Simulation summary

[HSE06] V_Si near the interface of SiO2 on the polar faces of 4H-SiC, 0.7 Å into the 4H-SiC from interface 1, the Si face, (0001), of 4H-SiC against SiO2, at a site bonded to 3 C + 1 O (remark: one site in one model; one charge is only metastable; not converged with the cell's size; this method missed its lab check): vertical (-4 → -3) level relative to the valence band maximum of 4H-SiC = 3.02 eV, relaxation energy after the vertical transition from charge -4 to -3 = 0.43 eV, mass-weighted distortion ΔQ (-3/-4) = 1.1 amu^½ Å